Simulation summary

Within DFT (PBEsol), tetragonal ordered Mg₀.₂₅Hg₀.₂₅Zn₀.₅Te (P4̄m2) (remark: without LO-TO splitting) is found to have a highest Γ-point phonon frequency of 280 cm^-1.